compound	symmetry	case	method	remark	result
LaMgRh	Pnma	r2SCAN structure, axes b < a < c	r2SCAN with spin–orbit coupling	-	ballistic conductance per area (across the (001) plane) 0.181 ×10¹⁵ S/m²; ballistic conductance per area (across the (100) plane) 0.247 ×10¹⁵ S/m²; ballistic conductance per area (across the (010) plane) 0.332 ×10¹⁵ S/m²; ballistic conductance per area (across the (110) plane) 0.315 ×10¹⁵ S/m²; ballistic conductance per area (across the (101) plane) 0.243 ×10¹⁵ S/m²; ballistic conductance per area (across the (011) plane) 0.329 ×10¹⁵ S/m²
delta′-Al3Li	Pm-3m	-	hybrid DFT (HSE06)	not checked against measurements	ballistic conductance per area (across the (001) plane) 0.903 ×10¹⁵ S/m²; ballistic conductance per area (across the (110) plane) 0.915 ×10¹⁵ S/m²; ballistic conductance per area (across the (111) plane) 0.888 ×10¹⁵ S/m²; ballistic conductance per area (mean over all planes) 0.908 ×10¹⁵ S/m²
Heusler GaVNi2	-	r2SCAN structure	LAK	the lattice has imaginary phonons at 295 K in one or more functionals	ballistic conductance per area (across the (001) plane) 0.656 ×10¹⁵ S/m²; ballistic conductance per area (across the (110) plane) 0.673 ×10¹⁵ S/m²; ballistic conductance per area (across the (111) plane) 0.697 ×10¹⁵ S/m²
ZrIr	Cmcm	-	hybrid DFT (HSE06)	not checked against measurements	ballistic conductance per area (across the (001) plane) 0.328 ×10¹⁵ S/m²; ballistic conductance per area (across the (100) plane) 0.588 ×10¹⁵ S/m²; ballistic conductance per area (across the (010) plane) 0.175 ×10¹⁵ S/m²; ballistic conductance per area (across the (110) plane) 0.581 ×10¹⁵ S/m²; ballistic conductance per area (across the (101) plane) 0.525 ×10¹⁵ S/m²; ballistic conductance per area (across the (011) plane) 0.322 ×10¹⁵ S/m²
Rh2Ge	Pnma	r2SCAN structure, axes b < a < c	hybrid DFT (HSE06)	-	ballistic conductance per area (across the (001) plane) 0.447 ×10¹⁵ S/m²; ballistic conductance per area (across the (100) plane) 0.406 ×10¹⁵ S/m²; ballistic conductance per area (across the (010) plane) 0.422 ×10¹⁵ S/m²; ballistic conductance per area (across the (110) plane) 0.430 ×10¹⁵ S/m²; ballistic conductance per area (across the (101) plane) 0.432 ×10¹⁵ S/m²; ballistic conductance per area (across the (011) plane) 0.448 ×10¹⁵ S/m²
Ni2YGe2	I4/mmm	-	hybrid DFT (HSE06)	not checked against measurements; this method has a lower state, which isn't used	ballistic conductance per area (across the (001) plane) 0.765 ×10¹⁵ S/m²; ballistic conductance per area (across the (100) plane) 0.626 ×10¹⁵ S/m²; ballistic conductance per area (across the (110) plane) 0.606 ×10¹⁵ S/m²; ballistic conductance per area (across the (101) plane) 0.670 ×10¹⁵ S/m²; ballistic conductance per area (across the (111) plane) 0.630 ×10¹⁵ S/m²; ballistic conductance per area (mean over all planes) 0.686 ×10¹⁵ S/m²
La3MgBi5	P63/mcm	r2SCAN structure	LAK	without dispersion, so weakly bound layers or chains may lie too far apart	ballistic conductance per area (across the (0001) plane) 0.280 ×10¹⁵ S/m²; ballistic conductance per area (across the (10-10) plane) 0.207 ×10¹⁵ S/m²; ballistic conductance per area (across the (11-20) plane) 0.210 ×10¹⁵ S/m²; ballistic conductance per area (across the (10-11) plane) 0.274 ×10¹⁵ S/m²
SrPt5	P6/mmm	r2SCAN structure	LAK	-	ballistic conductance per area (across the (0001) plane) 0.658 ×10¹⁵ S/m²; ballistic conductance per area (across the (10-10) plane) 0.475 ×10¹⁵ S/m²; ballistic conductance per area (across the (11-20) plane) 0.485 ×10¹⁵ S/m²; ballistic conductance per area (across the (10-11) plane) 0.643 ×10¹⁵ S/m²